Calculated properties

compound & symmetry & case & measured & functional & CBM depth below vacuum [eV] \\
\hline
ordered In$_{0.5}$Ga$_{0.5}$P(11-20) & P3m1 & d$_{slab}$ = 4.0 Å & - & PBE+D3 & 3.8 \\
CaCd$_{2}$P$_{2}$(11-20) & P-3m1 & d$_{slab}$ = 8.6 Å & - & DFT-r2SCAN & 3.4 \\
ordered Sn$_{0.5}$Si$_{0.5}$O$_{2}$(010) & Cmmm & d$_{slab}$ = 13.0 Å & - & r2SCAN+rVV10 & 5.8 \\
KY$_{2}$AgO$_{4}$(010) & C2/m & d$_{slab}$ = 5.1 Å & - & DFT-PBE & 2.0 \\
LiBeAs & P4/nmm & (100) surface, 11.3 Å film & - & HSE06@PBE & 2.7 \\
Bi$_{2}$Sb$_{2}$Se$_{3}$Te$_{3}$(010) & Cm & d$_{slab}$ = 4.2 Å & - & DFT-PBEsol & 3.2 \\
2H-ZnS(10-10) & - & d$_{slab}$ = 13.1 Å & ZnS (phase not stated): electron affinity = 3.9 eV (300 K) & DFT-PBEsol & 3.7 \\
GaAl$_{2}$P$_{3}$(100) & I-4m2 & d$_{slab}$ = 5.8 Å & - & DFT-PBE & 5.1 \\